CoCr in Pm-3m, cubic by r2SCAN -> per-atom electron population of the occupied Cr(3d) states 5.2, centre of gravity of the occupied Cr 3d states with respect to the Fermi energy -2.05 eV, per-atom electron population of the occupied Co(3d) states 7.7, centre of gravity of the occupied Co 3d states with respect to the Fermi energy -2.33 eV
Ag2Cl6IrTl in R-3, rhombohedral by r2SCAN+rVV10 -> Ir quadrupolar coupling constant CQ (absolute value) 0.406 MHz, maximum iridium nuclear quadrupole resonance (NQR) frequency 0.203 MHz